Simulation summary

Crystal  Space group  Case  Functional  Remark  Result
Al$_4$Sb$_3$As  P$\bar{4}$3m  point defect Cl$_{As}$, ordered structure, atoms exchanged with the bulk elements  rev-vdW-DF2 with HSE06 band edges  not checked against measurements  formation energy with the Fermi level at midgap 0.87 eV; stable charge state q at midgap E$_F$ 0.00 e
monoclinic ZrO$_2$  -  (F$_{O}$ + Y$_{Zr}$) complex, charge -1, spin 1/2, on the O site with 3 Zr at a mean 2.09 Å, about C1 symmetry, nucleus: Zr with 7 O at 2.06 to 2.25 Å, 3.4 Å from the atom with the most spin  hybrid DFT (HSE06)  -  net unpaired spin inside the atomic Voronoi polyhedron 0.033 electrons; N$_s$↑ − N$_s$↓ in the atom's PAW sphere 0.003 electrons; d-orbital spin population in the atom's PAW sphere 0.026 electrons
wurtzite GaN  P63mc  S on N's site next to a vacancy of Ga, charge +1, spin 3/2, about C3v symmetry, nucleus: Ga with 4 N at 1.93 to 1.94 Å, 1.94 Å from the atom with the most spin, mean of 3 alike  DD-PBE0 on HSE06 geometries  the ground state is unsure; the isotropic part lacks core polarization  A$_{iso}$(⁶⁹Ga) -31.6 MHz; ⁶⁹Ga anisotropic hyperfine parameter b (A∥ = a + 2b) 1.31 MHz
the reaction TiCpCl3* → Ti(cyclo[CCHCHCHCH])Cl3* + H* on Al-terminated Al3Ti(110) precovered with 5.0 C2H5 per nm²  -  1.4 nm² cell  optB88-vdW//rev-vdW-DF2  the same calculation in rev-vdW-DF2 missed its lab check on clean surfaces' barriers; the layer rearranges into a higher form than its reference, and a lower one may exist; it binds differently on the clean surface  change in transition-state energy from the clean surface, with both energies relative to the gas 1.71 eV